C₄H₅NO₃ in P2₁2₁2₁ by LDA (remark: doubtful) → harmonic mean of the directional hole effective masses 9.134 m_e
Ca₃CdNi₈ in R3m, at 5 GPa by SOGGA → electronic DOS in a window of about ±0.4 eV centered on the Fermi energy 0.865 states/eV per atom
Mg₆S₅Se in C2/m by vdW-DF2 → elastic-constant Debye temperature T_D 502.5 K
Co₄PtTi in F4̄3m, -1.5% biaxial strain in the (111) plane by LDA → calculated band gap 0.0 eV